compound & symmetry & case & theory & surface energy γ [J/m2] \\
\hline
Zr$_5$TaSi$_4$ & P4/m & (310) facet & r2SCAN+rVV10 & 2.49 \\
HoGa$_3$ & P6$_3$/mmc & (10-12) facet & r2SCAN & 1.09 \\